clean In$_{0.5}$Ga$_{0.5}$As(110) slab, O atom (bonded to H and O, and to Ga of the surface) of intact adsorbed H2O2, surface coverage 0.69 nm⁻² | r2SCAN on r2SCAN+rVV10 geometries (remark: the alloy is an ordered stand-in; at best metastable, as a reacted form is lower) | ground-state q$_{Bader}$(O) -0.72 e
bare Cu(111), O atom (in NO2; bonded to N, and to Cu of the surface; one of 2 alike) of reacted HNO3 (split into NO2 (on Cu) and OH (on Cu)), coverage 1.14 per nm² | r2SCAN on r2SCAN+rVV10 geometries (remark: other products may be lower) | ground-state q$_{Bader}$(O) -0.64 e | O Bader charge (core-hole state, incl. hole charge) -0.48 e | Bader electrons gained by the adsorbate upon core-hole creation (overestimates the charge transfer) 0.74
(101)-oriented α-cristobalite SiO$_{2}$ with surface concentrations of 2.4 × 10¹⁴ OSi(CH3)3/cm² and 2.4 × 10¹⁴ OH/cm², O atom (in a molecule with no bond to the surface; bonded to C and Hf; one of 4 alike) of intact adsorbed Hf(OMe)4, surface coverage 0.61 nm⁻² | r2SCAN on r2SCAN+rVV10 geometries (remark: one of several forms of this termination) | ground-state q$_{Bader}$(O) -1.24 e | O Bader charge (core-hole state, incl. hole charge) -0.70 e | Bader electrons gained by the adsorbate upon core-hole creation (overestimates the charge transfer) 0.07 | initial-state ΔBE(O 1s) range across like atoms (max − min) 0.33 eV
clean (111) surface of iridium, O atom (bonded to H and Si, and to Ir of the surface) of intact adsorbed SiMe3(OH), surface coverage 0.98 nm⁻² | r2SCAN on r2SCAN+rVV10 geometries | ground-state q$_{Bader}$(O) -1.40 e | O Bader charge (core-hole state, incl. hole charge) -0.95 e | Bader electrons gained by the adsorbate upon core-hole creation (overestimates the charge transfer) 0.39
bare monoclinic-phase HfO$_{2}$ ($\bar{1}$11) substrate, O atom (bonded to C, and to Hf of the surface; O-C 1.27 Å, O-surface Hf 2.17 Å) of intact adsorbed W(CO)6, surface coverage 0.76 nm⁻² | r2SCAN on r2SCAN+rVV10 geometries | ground-state q$_{Bader}$(O) -1.23 e | O Bader charge (core-hole state, incl. hole charge) -0.74 e | Bader electrons gained by the adsorbate upon core-hole creation (overestimates the charge transfer) 0.26
ordered Hf$_{0.5}$Zr$_{0.5}$O$_{2}$ (Pc), pair made of substitutional yttrium on the zirconium site and substitutional fluorine on the oxygen site, polar orthorhombic phase, alternating Hf/Zr (001) layers, charge state -2, O site coordinated by 2 Zr (2.04–2.16 Å) and 1 Hf (2.13 Å) | r2SCAN meta-GGA | QTAIM charge of a single O atom 3.3 Å away from the defect centre -1.36 e | average net Bader charge of 2 oxygen atoms at a distance of 3.4 Å from the defect centre -1.33 e | QTAIM charge of a single O atom 3.5 Å away from the defect centre -1.37 e | QTAIM charge of a single Hf atom 3.6 Å away from the defect centre 2.36 e | QTAIM charge of a single Zr atom 4.2 Å away from the defect centre 2.48 e
corundum (aluminium oxide), pair made of substitutional zinc on the aluminum site and substitutional lanthanum on the aluminum site, charge state -1 | r2SCAN meta-GGA | QTAIM charge of a single O atom 1.3 Å away from the defect centre -1.51 e | QTAIM charge of a single O atom 1.8 Å away from the defect centre -1.60 e | QTAIM charge of a single O atom 2.1 Å away from the defect centre -1.63 e | QTAIM charge of a single Al atom 2.4 Å away from the defect centre 2.52 e | QTAIM charge of a single O atom 2.5 Å away from the defect centre -1.67 e | average net Bader charge of 2 oxygen atoms at a distance of 2.7 Å from the defect centre -1.60 e
zinc-blende gallium(III) phosphide (F$\bar{4}$3m), pair made of substitutional oxygen on the phosphorus site and substitutional cadmium on the gallium site, charge 0, atom: O with 3 Ga at 2.06 Å and 1 Cd at 2.59 Å, part of the defect | r2SCAN meta-GGA | O Bader charge q (ground state) -1.18 e
one additional O atom incorporated in an amorphous Cu$_{50}$Zr$_{50}$ matrix, one cell, ground-state site, nearest neighbors Zr at 2.18, 2.23, 2.28, 2.34, 2.36 and 2.49 Å | r2SCAN meta-GGA (remark: a learned potential made the glass) | O Bader charge -1.48 e | rough estimate of the partial volume of oxygen 0.8 Å^3 | greatest distance moved by a host atom (one of the zirconium atoms) 0.33 Å
hydroxylated hexagonal La2O3(0001), with 10.0 OH per nm², surface O atom (bonded to H and 2 La, and to Ta of the adsorbate; 0.1 Å above the adsorbate-free surface's top heavy atom) beside the adsorbed product of the step O-Ta(NtBu)(NEt2)2* + H2O → O-Ta(NtBu)(NEt2)(OH)* + HNEt2 (earlier: Ta(NtBu)(NEt2)3 binds at O-H and loses NEt2 as HNEt2), coverage 0.83 per nm² | r2SCAN on r2SCAN+rVV10 geometries (remark: one of several forms of this termination; the surface is metastable, as it has a lower form; the product may have lower forms; a little less sure, as it converged slowly) | O Bader charge (core-hole state, incl. hole charge) -1.04 e
AlN(0001) slab with a mixed top termination of 75% Al–NH$_{2}$ and 25% Al–NH$_{3}$, O atom (in CO2; bonded to C, and to Al of the surface) of reacted CO2 (turned into CH2NO2 (with NH2 from the slab, on Al)), surface coverage 1.00 nm⁻² | r2SCAN on r2SCAN+rVV10 geometries (remark: the slab has an unscreened polarization field; other products may be lower) | ground-state q$_{Bader}$(O) -1.42 e | O Bader charge (core-hole state, incl. hole charge) -0.80 e | Bader electrons gained by the adsorbate upon core-hole creation (overestimates the charge transfer) 0.35
one additional O atom incorporated in an amorphous Ti$_{60}$Ni$_{40}$ matrix, one cell, ground-state site, nearest neighbors Ti at 2.05, 2.07, 2.08, 2.08, 2.20 and 2.22 Å | r2SCAN meta-GGA (remark: a learned potential made the glass) | O Bader charge -1.45 e | rough estimate of the partial volume of oxygen 1.8 Å^3 | change in supercell magnetic moment upon O insertion -3.78 Bohr magnetons | greatest distance moved by a host atom (one of the titanium atoms) 0.15 Å
hydroxylated (001) face of monoclinic-phase ZrO$_{2}$ bearing 7.5 bridging OH groups per square nanometer, O atom (in C6H17HfN2O; bonded to H and Hf, and to Zr of the surface) of the adsorbed product of the step O-Hf(NEtMe)3* + H2O → O-Hf(NEtMe)2(OH)* + HNEtMe (earlier: Hf(NEtMe)4 binds at O-H and loses NEtMe as HNEtMe), surface coverage 0.93 nm⁻² | r2SCAN on r2SCAN+rVV10 geometries (remark: the product may have lower forms) | ground-state q$_{Bader}$(O) -1.31 e | O Bader charge (core-hole state, incl. hole charge) -0.82 e | Bader electrons gained by the adsorbate upon core-hole creation (overestimates the charge transfer) 0.19
Si(100)-(2×1), with one OH and one H on each dimer, and every OH on the same side of the row, surface O atom (bonded to Si, and to Hf of the adsorbate; 0.2 Å above the adsorbate-free surface's top heavy atom) beside reacted Hf(NEt2)4 (turned into C16H41HfN4 (with H from the slab, on O)), coverage 0.42 per nm² | r2SCAN on r2SCAN+rVV10 geometries (remark: the surface is metastable, as it has a lower form; other products may be lower) | ground-state q$_{Bader}$(O) -1.52 e | O Bader charge (core-hole state, incl. hole charge) -0.90 e
C-type yttrium(III) oxide, pair made of an oxygen interstitial and substitutional hafnium on the yttrium site, charge state +1, at the Y site coordinated by 6 O at 2.25–2.33 Å | r2SCAN meta-GGA | QTAIM charge of a single O atom 4.1 Å away from the defect centre -1.47 e | QTAIM charge of a single Y atom 4.5 Å away from the defect centre 2.21 e
bare TiO$_{2}$ anatase (101) surface, surface O atom (bonded to 2 Ti, and to Ti of the adsorbate; level with the adsorbate-free surface's top heavy atom; one of 2 alike) beside intact adsorbed TiCl4, surface coverage 0.86 nm⁻² | r2SCAN on r2SCAN+rVV10 geometries | ground-state q$_{Bader}$(O) -1.15 e | O Bader charge (core-hole state, incl. hole charge) -0.76 e